DFT results

| Formula | System | Method | Remark | Variation of the conduction band offset (CBO), taken as PtS₂ minus the polar layer [eV] | Average ESP shift at PtS₂ sites relative to polar-layer sites [V] |
|---|---|---|---|---|---|
| PtS₂ monolayer supported on a polar α-In₂Se₃-like Ga₂Te₃ monolayer | 2×2 on √3×√3 cells, rotated by 30°, the polar layer strained to fit, as the polar layer's dipole switches from away from PtS2 to toward it | HSE06 on r2SCAN+rVV10 geometries | not checked against measurements | -0.950 | 0.883 |